First-principles data

At the HSE06 on r2SCAN geometries level, an O atom (bonded to 1 In, 1 Ga and 1 Zn; 3.88 Å from the defect) at an O vacancy (charge 0; the missing O was bonded to 2 In and 1 Zn; nearest metals Zn at 1.6 Å, In at 1.9 Å, In at 1.9 Å, Ga at 3.3 Å and Zn at 3.6 Å) in amorphous InGaZnO4 cooled from the melt at 3 K/ps (remark: such values missed their lab check; a learned potential made the glass) shows a ¹⁷O C_Q of 3.34 MHz.